DFT results

HSE06, as a correction to r²SCAN+rVV10 gives a (001) slab of tetragonal barium hexafluoroarsenate (P-4m2, No. 115) an ionisation energy by HSE06 of 12.24 eV and an electron affinity by HSE06 at the most stable face of 3.95 eV. HSE06, as a correction to r²SCAN+rVV10 predicts that the (11-20) surface of Tl2PbCr2O8 (R-3m) (against: GaAs) (remark: the crystal distorts in a learned potential) has an ionisation energy by HSE06 of 7.46 eV and an electron affinity by HSE06 of 4.53 eV. HSE06, as a correction to r²SCAN+rVV10 gives a (110) slab of tetragonal Zn3MgTe4 (I-42m, No. 121) an ionisation energy by HSE06 of 5.83 eV and an electron affinity by HSE06 at the most stable face of 3.38 eV. HSE06, as a correction to r²SCAN+U+rVV10 predicts that a (110) slab of byströmite (magnesium antimonate) has an ionisation energy by HSE06 of 9.32 eV and an electron affinity by HSE06 at the most stable face of 6.05 eV. HSE06, as a correction to r²SCAN+rVV10 gives a (10-2) slab of monoclinic LaGeS3 (P2_1/c, No. 14) (remark: about 0.9 eV more on a face of like energy) an ionisation energy by HSE06 of 5.49 eV and an electron affinity by HSE06 at the most stable face of 2.64 eV. HSE06, as a correction to r²SCAN+rVV10 predicts that a (110) slab of tetragonal copper aluminium ditelluride (I-42d, No. 122) (atoms: as cut, against: CdTe) has an ionisation energy by HSE06 of 5.12 eV and an electron affinity by HSE06 of 2.86 eV. HSE06, as a correction to r²SCAN predicts that a (100) slab of olivine-type cadmium orthogermanate has an ionisation energy by HSE06 of 6.88 eV and an electron affinity by HSE06 of 4.07 eV. HSE06, as a correction to r²SCAN+rVV10 predicts that a (001) slab of monoclinic Ge4(CO3)Cl6·H2O (P2_1/m, No. 11) has an ionisation energy by HSE06 of 7.09 eV. HSE06, as a correction to r²SCAN+rVV10 predicts that the (10-1) surface of Na2VO3 (C2/m) has an ionisation energy by HSE06 of 4.67 eV and an electron affinity by HSE06 at the most stable face of 1.71 eV. HSE06, as a correction to r²SCAN+rVV10 predicts that a (11-20) slab of rhombohedral AlCdSbSe (R3m, No. 160) has an ionisation energy by HSE06 of 5.35 eV and an electron affinity by HSE06 at the most stable face of 4.00 eV. HSE06, as a correction to r²SCAN+rVV10 gives a (110) slab of tetragonal ZnCd3Te4 (I-42m, No. 121) an ionisation energy by HSE06 of 5.69 eV and an electron affinity by HSE06 of 3.86 eV. HSE06, as a correction to r²SCAN predicts that the (0001) surface of PbMgO3 (R-3) (against: InP) (remark: about 0.5 eV more on a face of like energy) has an ionisation energy by HSE06 of 7.04 eV and an electron affinity by HSE06 of 4.64 eV.